DFT results

Cs2Pm2PuS6 [C2/m] was studied in r2SCAN+rVV10, where its energy separation to the next valence band of the same spin equals 0.21 eV.
Within r2SCAN+U, BaCoWO6 [C2] is found to have an energy separation to the next valence band of the same spin of 0.10 eV.
RaFeOsO6 [P312] was studied in r2SCAN+U, where its energy separation to the next valence band of the same spin equals 0.58 eV.
Tl2SrVCl6 [R-3] was studied in r2SCAN+U+rVV10, where its energy separation to the next valence band of the same spin equals 0.00 eV.
Within r2SCAN+U, Ti3O5 [P1] is found to have an energy separation to the next valence band of the same spin of 0.17 eV.
Within r2SCAN+U, Ba2MnTaO6 [I4/mmm] is found to have an energy separation to the next valence band of the same spin of 0.99 eV.
Bi2FePdO6 [P21/c] was studied in r2SCAN+U, where its energy separation to the next valence band of the same spin equals 0.33 eV.
Within r2SCAN+U, Ni3Pa2O8 [C2/m] is found to have an energy separation to the next valence band of the same spin of 0.10 eV.
Cs2KCoCl6 [Immm] was studied in r2SCAN+U+rVV10, where its energy separation to the next valence band of the same spin equals 0.00 eV.
Within r2SCAN+rVV10, Tl3Ac2NpS6 [C2/m] is found to have an energy separation to the next valence band of the same spin of 0.00 eV.
Within r2SCAN meta-GGA, alpha-Cu2V2O7 is found to have an energy separation to the next valence band of the same spin of 0.00 eV.
Within r2SCAN+rVV10, Cs2Bi2USe6 [C2/m] is found to have an energy separation to the next valence band of the same spin of 0.00 eV.